Simulation summary

1. Rh₃Ge₇ (#229): r2SCAN net magnetic moment 0.00 μB per atom
2. TaO₃ (#221): r2SCAN net magnetic moment 0.25 μB per atom
3. NbSn2 (Fddd): r2SCAN+rVV10 net magnetic moment 0.00 μB per atom
4. SrTiF₆ (#166): r2SCAN net magnetic moment 0.00 μB per atom
5. Ba₂PdAg (#11): r2SCAN net magnetic moment 0.00 μB per atom
6. Al₂(CN₂)₃ (#12): r2SCAN net magnetic moment 0.00 μB per atom
7. defect chalcopyrite CdGa₂Te₄: r2SCAN+rVV10 net magnetic moment 0.00 μB per atom
8. LiGaGeO₄ (#91): r2SCAN+rVV10 net magnetic moment 0.00 μB per atom
9. ReRh₂Ir (#156): r2SCAN net magnetic moment 0.00 μB per atom
10. SrAgBi (#129): r2SCAN net magnetic moment 0.00 μB per atom
11. Na₃ErCl₆ (#12): r2SCAN (remark: 4f moments left out) net magnetic moment 0.00 μB per atom
12. Sc₂Ir₃Si₅ (#15): r2SCAN net magnetic moment 0.00 μB per atom
13. AlTaO₄ (#109): r2SCAN+rVV10 net magnetic moment 0.00 μB per atom
14. cubic ZrN: PBE net magnetic moment 0.00 μB per atom
15. AgHgSeBr (#51): r2SCAN+rVV10 net magnetic moment 0.00 μB per atom
16. Ta₂CS (#194): r2SCAN+rVV10 net magnetic moment 0.00 μB per atom
17. BaPd₂Ga₂ (#139): PBEsol net magnetic moment 0.00 μB per atom
18. AuZr₅N₃ (#123): r2SCAN net magnetic moment 0.00 μB per atom
19. NdZnGa (#186): PBEsol (remark: 4f moments left out) net magnetic moment 0.00 μB per atom
20. ScSeBr (#59): rev-vdW-DF2 net magnetic moment 0.00 μB per atom
21. Ta7Mo2Pb (P4/nmm): r2SCAN+rVV10 net magnetic moment 0.00 μB per atom
22. Pt₃CuB (#156): r2SCAN net magnetic moment 0.00 μB per atom
23. CaPb₂ (#141): r2SCAN net magnetic moment 0.00 μB per atom
24. SrLaH₅ (#123): r2SCAN net magnetic moment 0.00 μB per atom
25. BiPO4 (P21/m): r2SCAN net magnetic moment 0.00 μB per atom
26. AuPS4 (C2): optB86b-vdW net magnetic moment 0.00 μB per atom
27. MgRh₃Te₆ (#162): r2SCAN net magnetic moment 0.00 μB per atom
28. 1T-LiTiS2 (P-3m1): r2SCAN+rVV10 (remark: the magnetic order is undecided) net magnetic moment 0.21 μB per atom
29. Pt₂SnSb (#59): r2SCAN net magnetic moment 0.00 μB per atom
30. HgUO₄ (#65): r2SCAN+rVV10 net magnetic moment 0.00 μB per atom
31. RbK₃Se₄ (#5): r2SCAN+rVV10 net magnetic moment 0.00 μB per atom
32. BaIr2 (Fd-3m): PBE net magnetic moment 0.00 μB per atom